Calculated properties

| formula | case | theory | shortest Mn-Cu distance [Å] | Bader charge of the Mn solute [e] | expansion normal to the boundary, relative to the clean one [Å] | magnetic moment of the Mn solute [μB] |
|---|---|---|---|---|---|---|
| Mn-decorated Σ19 (331)[1-10] symmetric tilt GB in face-centred cubic Cu | replacing Cu, 0.9 solute atoms per nm² | DFT-r2SCAN | 2.56 | 0.73 | 0.02 | 3.98 |